## TiNiAl6 in C2
BLYP results
remark: doubtful: it includes the strain energy of another functional's geometry
formation energy per atom: -0.29 eV per atom